DFT results

compound & space group & functional & unscreened plasma energy of free electrons [eV] & least unscreened plasma energy over polarisations [eV] & lowest plasmon [eV] & plasmonic quality −ε1/ε2 at 633 nm & sunlight absorbed by an opaque piece [%] & daylight through a 10 nm film [%] \\
\hline
intermetallic Y2Cu & Pnma, #62 & DFT-r2SCAN & 2.29 & 1.92 & 6.69 & 0.18 & 46 & 30 \\